First-principles data

| formula | symmetry | case | measured | functional | remark | result |
|---|---|---|---|---|---|---|
| GaAlAsSb | Pmm2 | Pb substituting for Ga, 1 in 8 | - | LDA | doubtful: it includes the strain energy of another functional's geometry | substitutional energy 1.09 eV |
| Cu2ZnSnS4 | I-4 | Mg substituting for Cu (site 2 of 2), 1 in 8 | - | GGA-PBE | - | substitutional energy -1.37 eV |
| alpha-LiFeO2-type lithium indate | - | (0 0 1) facet, 9.5 Å thick film | - | PBE+D3(BJ) | - | E_vac − E_CBM 4.17 eV |
| ordered Ge0.5Si2.5N4 | I-4, no. 82 | Vac_Si^{×} (site 2 of 2), simulation box of 56 atoms | - | PBE0@PBE | - | calculated widest DOS gap near the Fermi level EF 3.213 eV; calculated gap between the highest occupied and lowest unoccupied levels 2.223 eV; net spin magnetization integrated over the cell 4 μ_B; maximum local spin moment 0.202 μ_B |
| Li2GeO3 | Cmc21 | (100) surface, 9.6 Å film | - | GGA-PBEsol | - | surface energy 0.60 J/m2 |
| dialuminum triselenide | R3, no. 146 | Vac_Se^{×} (site 3 of 4), simulation box of 40 atoms | undoped Al2Se3 (defect wurtzite, P63mc): band gap 3.1 eV (300 K) | r²SCAN | doubtful | calculated widest DOS gap near the Fermi level EF 1.031 eV |
| ScIn2N3 | Cc | - | - | vdW-DF-cx | - | electron effective mass 0.27 m_e |
| Al2Ni | Immm, no. 71 | - | - | MACE-MPA-0 (machine-learned potential) | - | ΔEf -0.38 eV/atom |
| ordered NiGe0.25Si0.75 | R3, no. 146 | - | - | AM05 | - | DOS within ~0.4 eV of EF 0.385 states/eV per atom |
| Sb2SSeTe | P21/m, no. 11 | (0 1 0) facet, 6.1 Å thick film | - | HSEsol | doubtful: the cell's symmetry or starting geometry may have kept it from a lower structure | E_vac − E_CBM 4.71 eV |
| Al6Ni5Pd | C2/m, no. 12 | (0 0 1) facet, 6.1 Å thick film | - | GGA-PBEsol | - | DOS within ~0.2 eV of EF 0.567 states/eV per atom |
| ordered Hf0.5Ti0.5C | P4/mmm, no. 123 | - | - | GGA-PBEsol | - | bulk modulus K 249 GPa |